Q: What does r²SCAN give for La3CuSnS7 (P63)?
A: The energy above hull is 0.0 meV/atom, the cohesive energy is 5.09 eV/atom, the density is 4.82 g/cm³ and the formation energy with spin-orbit coupling is -1.791 eV/atom.
Experimentally, La3CuSnS7 (P63) has a density of 4.922 g/cm³ (hexagonal, calculated from X-ray cell).

Task: estimate the r2SCAN+U result for La3CoO6 (Cmc21).
Answer: magnetic moment 0.40 μB/atom

Task: estimate the r²SCAN result for PZT 25/75 (Pb4ZrTi3O12) (I4mm, tetragonal).
Answer: vibrational free energy (50 K) 55 meV/atom, vibrational free energy (100 K) 52 meV/atom, vibrational free energy (200 K) 39 meV/atom, vibrational free energy (298 K) 16 meV/atom, vibrational free energy (600 K) -89 meV/atom and vibrational free energy (1000 K) -286 meV/atom

Q: What does r²SCAN give for Pd3S8Ta2 (Pbam, orthorhombic) (at 300 K)?
A: The lattice thermal conductivity (a) is 4.6 W/(m K), the lattice thermal conductivity (b) is 3.2 W/(m K) and the lattice thermal conductivity (c) is 38 W/(m K).

Q: What does r2SCAN+rVV10 give for CsDyS2 (P6_3/mmc, hexagonal) (at 300 K)?
A: The lattice thermal conductivity is 4.1 W/(m K), the isotopically pure lattice thermal conductivity is 4.1 W/(m K), the lattice thermal conductivity in 100 nm grains is 2.8 W/(m K), the lattice thermal diffusivity is 3.0 mm²/s, the isochoric heat capacity is 1.38 MJ/(m³ K) and the heat capacity weighted anharmonic linewidth percent of frequency is 1.6.

Task: estimate the r2SCAN+rVV10 result for Ba2MnSe5Zr (Cmc2_1, orthorhombic).
Answer: mean phonon frequency (Ba) 88 cm-1, mean phonon frequency (Mn) 164 cm-1, mean phonon frequency (Zr) 135 cm-1 and mean phonon frequency (Se) 133 cm-1

Q: What does r2SCAN+rVV10 and r2SCAN give for AuBaLaSeTe2 (Cmcm, orthorhombic)?
A: The strongest infrared line is 123 cm-1, the strongest infrared line's intensity is 260 km/mol, the total infrared intensity is 1095 km/mol and the highest polar longitudinal frequency is 179 cm-1.

Q: What does r2SCAN+rVV10 and r2SCAN give for ordered AlSb0.5As0.5 (P-4m2, tetragonal)?
A: The largest longitudinal e is 0.10 C/m², the largest longitudinal d is 1.0 pC/N, the largest shear d is 1.8 pC/N, the size of hydrostatic d is 0.0 pC/N, the largest longitudinal g is 10.3 mV m/N and the largest thickness coupling k2 is 0.1 %.

Q: What does r2SCAN+rVV10 give for AlLa3Se7V (P6_3, hexagonal) (at 600 K)?
A: The lattice thermal conductivity within one 100 nm grain (a) is 0.60 W/(m K), the lattice thermal conductivity within one 100 nm grain (b) is 0.60 W/(m K) and the lattice thermal conductivity within one 100 nm grain (c) is 0.89 W/(m K).

Q: What does r²SCAN give for InPSZn (R3m, rhombohedral)?
A: The mean longitudinal polar phonon is 38 meV.

Q: What does r²SCAN give for B2Ga2O7Sr (Cmcm, orthorhombic) (remark: without LO-TO splitting)?
A: The highest zone-center phonon is 1398 cm-1.

Q: What does r2SCAN+rVV10 give for AgInSTe (I2_12_12_1, orthorhombic)?
A: The nearest neighbours (In–S) is 2.51 Å, the nearest neighbours (Ag–S) is 2.55 Å and the nearest neighbours (In–Te) is 2.76 Å.

Task: estimate the r2SCAN+U result for Ba3MnO9Ti2 (P6_3mc, hexagonal).
Answer: isochoric specific heat at 298 K 0.422 J/(g K)

Task: estimate the r²SCAN result for wurtzite boron monophosphide (P6_3mc, hexagonal) (remark: signs depend on the cell's orientation).
Answer: piezoelectric strain coefficient (d15) 0.7 pC/N, piezoelectric strain coefficient (d31) 0.3 pC/N and piezoelectric strain coefficient (d33) -0.7 pC/N

Task: estimate the r²SCAN result for BeSe2Zn (P3m1, trigonal) (at 600 K).
Answer: frequency below which heat is carried (50%) 57 cm-1 and frequency below which heat is carried (90%) 131 cm-1

Q: What does r²SCAN give for B8O (Cm) (at 600 K)?
A: The frequency below which heat is carried in 100 nm grains (50%) is 224 cm-1 and the frequency below which heat is carried in 100 nm grains (90%) is 461 cm-1.